Calculated properties

Ba₂O₆SrU (R3̄) was studied in r2SCAN meta-GGA (remark: without LO-TO splitting), where its highest optical phonon frequency at Γ equals 722 cm⁻¹.